Computed values

| compound | space group | case | theory | remark | overall reaction energy per atom removed [eV] |
|---|---|---|---|---|---|
| bulk solid phase of ZrF4 | C2/c | etch reaction ZrF4(s) + C2H6(g) → ZrF3(C2H5)(g) + HF(g) | RPBE//r2SCAN+rVV10 | only r2SCAN+rVV10 has a lab check's verdict | 2.80 |